According to r2SCAN+rVV10, BaSn3S4 (No. 63) has a conduction-band density-of-states effective mass of 0.35 m₀, an effective density of states in the conduction band at room temperature of 5.2e+18 cm⁻³, a gap to the next-higher conduction band of 0.20 eV, a hole eff. mass of 0.23 m₀, a valence band DOS mass of 0.26 m₀ and an effective density of states in the valence band at room temperature of 3.3e+18 cm⁻³.
According to r2SCAN+rVV10 shifted to the HSE06 gap, Cs6PbS4 (P63mc) has a zero-frequency electronic refractive index of 2.07, an ε_inf of 4.29, an index of refraction n for 589 nm light of 2.24, a long-wavelength Δn of 0.037, an optical anisotropy Δn (589 nm) of 0.090 and a direct absorption edge (α = 1 μm⁻¹) of 2.53 eV.
At the DFT-r2SCAN level, RhPdZn2 (P4/mmm) shows a calculated band-gap energy of 0.0 eV.
According to DFT-r2SCAN, La2MgGa7 (No. 115) has a real part ε_1 of the complex permittivity for 633 nm light of 0.22 and an imaginary part of the dielectric constant at a wavelength of 633 nm of 28.
At the DFT-r2SCAN level, Sc6Ga2C (No. 225) (remark: metallic, and in good metals electrons carry most of the heat) shows a B/G ratio of 1.40, a speed of longitudinal sound waves of 6.24 km s⁻¹, a sound velocity v_T (shear mode) of 3.78 km s⁻¹, an average acoustic velocity of 4.17 km s⁻¹, a θ_Debye of 463 K and a minimum lattice thermal conductivity of 1.1 W/(m K).
At the DFT-r2SCAN level, Co2Rh2IrPt2 (C2/m) shows a fractional change in magnetic moment per fractional change in volume of 1.81 and a bulk modulus (K) of 246 GPa.
At the r2SCAN+U level, copper(II) tantalate (No. 47) shows an average QTAIM charge of Cu of 1.24 e, an average QTAIM charge of Ta of 3.07 e and an average QTAIM charge of O of -1.23 e.
At the DFT-r2SCAN level, SrLa4In5 (No. 123) shows an average QTAIM charge of Sr of 1.28 e, an average QTAIM charge of La of 1.20 e and an average QTAIM charge of In of -1.22 e.
At the DFT-r2SCAN level, BaCaSc2F10 (No. 139) shows a bulk modulus B_0 of 107 GPa.
According to DFT-r2SCAN, GdIrGe2 (Immm) has a rigidity modulus of 61.3 GPa, an E of 159 GPa, a Poisson coefficient of 0.30, a crystallographic density D_x of 10.7 g/cm³, a bulk modulus (K) of 131 GPa and a universal elastic anisotropy (A_U) of 0.45.
According to DFT-r2SCAN, Mg13Ga2 (No. 2) has a heat of formation of 0.0 eV atom⁻¹.
According to r2SCAN+rVV10, K2MnGeTe4 (No. 121) has a m_h* (ab plane) of 1.4 m₀ and a c-axis hole mass m_h,c of 1.3 m₀.